Calculated properties

| Formula | Space group | Method | Calculated lowest direct G₀W₀ quasiparticle gap including SOC [eV] | Calculated offset of the smallest direct gap above the band gap in G0W0 with SOC [eV] |
|---|---|---|---|---|
| Ag3 Te3 Y1 | R3m | G0W0 from r2SCAN (with r2SCAN's spin-orbit coupling added) | 0.83 | 0.05 |